{"compound": "LaCu₂AlGe", "space_group": "P4/nmm", "method": "r2SCAN", "C_abs/V of a small sphere in water (400–700 nm) [μm²/μm³]": 18, "C_abs/V of a small sphere in water (700–1350 nm) [μm²/μm³]": 8.3}
{"compound": "Li₆NBr₃", "space_group": "Ibca", "method": "r2SCAN", "bulk modulus divided by modulus of rigidity": 1.84, "longitudinal elastic wave velocity (v_l) [km s⁻¹]": 4.08, "transverse wave speed c_T [km s⁻¹]": 2.29, "average sound velocity [km s⁻¹]": 2.55, "Debye temperature [K]": 287, "minimal lattice thermal conductivity (k_min) [W/mK]": 0.69}